According to DFT-r2SCAN, FeNbSe$_2$ in P2$_1$/c has a magnetic moment per atom of 0.50 μ_B/atom.
According to evGW@r2SCAN, Ru$_{\mathrm{Si}}$ in tribarium silicate in I4/mcm (1 out of 4) has a calculated widest DOS gap near the Fermi level E$_F$ of 2.630 eV and a calculated HOMO-LUMO energy gap ΔE$_{HL}$ of 2.630 eV.
At the DFT-r2SCAN level, Sb$_{\mathrm{Te}}$ in ordered KLiSe$_{0.5}$Te$_{0.5}$ in P4mm (1 out of 4) shows a unit cell dimension a of 4.647 angstrom, a lattice parameter c of 7.605 angstrom, an average distance from the dopant site to its 4 nearest neighbors of 2.872 angstrom and a change in average atomic volume of 0.624 %.
At the rev-vdW-DF2 level, ordered CdSn$_2$Se$_{0.5}$S$_{2.5}$ in Amm2 shows a heat of formation of -0.55 eV per atom.
According to TPSS, δ′-niobium(III) nitride has a density of states N(E) averaged over approximately E$_F$ ± 0.4 eV of 0.221 states/eV per atom.
At the DFT-r2SCAN level, Bi$_{\mathrm{Sc}}$ (q = 0) in BiScO$_3$ in R-3 (supercell size: 30 atoms) shows a calculated widest DOS gap near the Fermi level E$_F$ of 2.932 eV and a calculated HOMO-LUMO energy gap ΔE$_{HL}$ of 2.932 eV.
At the DFT-r2SCAN level, Bi$_{\mathrm{Li}}$ (q = 0) (site 1 of 2) in BiLi$_2$NaBr$_6$ in R3 (vs. pure elements, 40 atoms/cell) shows a formation energy of 4.10 eV.
At the DFT-PBEsol level, V$_{\mathrm{Al}}$ (q = 0) (11-fold site) in Al$_5$Mn$_2$ in R-3m (supercell size: 28 atoms) (remark: doubtful) shows a spin polarization around the Fermi energy of -9.41 %, a total spin magnetic moment of the cell of 0.985 μ_B and a maximum spin magnetic moment on a single atom of 0.243 μ_B.
According to DFT-HSE06, Sn$_{\mathrm{Zn}}$ in wurtzite zinc monoselenide (1 out of 18) has a unit cell dimension a of 4.055 angstrom, a lattice parameter c of 6.702 angstrom, an average distance from the dopant site to its 4 nearest neighbors of 2.833 angstrom and a change in average atomic volume of 2.918 %.
At the DFT-PBEsol level, Se$_{\mathrm{Cl}}$ in AcSCl in F-43m (1 out of 16) shows a total spin magnetic moment of the cell of 1 μ_B and a maximum spin magnetic moment on a single atom of 0.348 μ_B.
According to rSCAN, V$_{\mathrm{As}}$ (q = 0) (next to 1 Al and 3 Ga) in Al$_2$GaAs$_3$ in P3m1 (vs. pure elements, 24 atoms/cell) (remark: doubtful: it includes the strain energy of another functional's geometry) has a formation energy of 3.70 eV.
According to r2SCAN+rVV10, Cl substituting for B in CrB-type NbB in Cmcm (1 in 14) has a density of states N(E) averaged over approximately E$_F$ ± 0.4 eV of 0.341 states/eV per atom.
At the DFT-PBEsol level, Hf6Ga2N in P-3m1 shows an optical reflectance for 589 nm light of 52.05 %, a RI at 589 nm of 3.229, an optical constant k at λ = 589 nm of 3.008, a RI at 193 nm of 1.734 and an optical constant k at λ = 193 nm of 2.159.
At the BEEF-vdW level, N$_{\mathrm{O}}$ (next to 2 Sc, 1 V and 1 Zn) in VZnScO$_4$ in Imma (1 out of 16) shows a spin polarization around the Fermi energy of 97.41 %, a total spin magnetic moment of the cell of 7 μ_B and a maximum spin magnetic moment on a single atom of 1.805 μ_B.
According to DFT-r2SCAN, the (010) surface plane of ordered Cd$_{0.8}$Zn$_{0.2}$Te in Cm (4.5 Å thick) has an ionization potential (IP) of 5.62 eV.
At the DFT-r2SCAN level, Na$_2$RbAsCl$_6$ in R-3 (remark: doubtful) shows an electron band mass of 1.57 m_0.
At the DFT-HSE06 level, the (010) surface plane of ordered PbSnSe$_{0.5}$Te$_{1.5}$ in C2/m (8.9 Å thick) shows an E$_{vac}$ − E$_{CBM}$ of 3.67 eV.
According to DFT (LDA), Mo$_{\mathrm{Ti}}$ (q = 0) (site 2 of 2) in Al$_5$MoTi$_2$ in P4/mmm (vs. pure elements, 32 atoms/cell) (remark: doubtful: it includes the strain energy of another functional's geometry) has a formation energy of 0.51 eV.
According to DFT-r2SCAN, Bi$_{\mathrm{Ge}}$ in D03 Fe$_3$Ge (1 out of 8) has a density of states N(E) averaged over approximately E$_F$ ± 0.4 eV of 0.783 states/eV per atom, a spin polarization around the Fermi energy of -51.23 %, a total spin magnetic moment of the cell of 58.11 μ_B and a maximum spin magnetic moment on a single atom of 2.762 μ_B.
According to rVV10, MnAsS$_4$ in C2/m has a density of states N(E) averaged over approximately E$_F$ ± 0.2 eV of 0.172 states/eV per atom, a spin polarization around the Fermi energy of 1.20 %, a Voigt–Reuss–Hill shear modulus of 24.40 GPa, an E$_{Hill}$ of 61.39 GPa, a maximum spin magnetic moment on a single atom of 2.454 μ_B and an isotropic Poisson ratio (VRH) of 0.258.
At the DFT-PBEsol level, the (110) surface plane of ZnCo$_2$Si in Fm-3m (5.9 Å thick) shows a surface energy per unit area of 1.97 J m-2.
According to rVV10, a 2D sheet of CoTaTe$_2$ in P2$_1$/c (1L nanosheet) has a heat of formation of -0.15 eV per atom.
At the DFT-PBEsol level, AgPd in P-6m2 shows an average volume per atom of 15.5 Å³/atom.
According to DFT-r2SCAN, Ti substituting for Sc in Y4ScAs5 in I4/m (1 in 4) has a substitutional energy of 1.70 eV.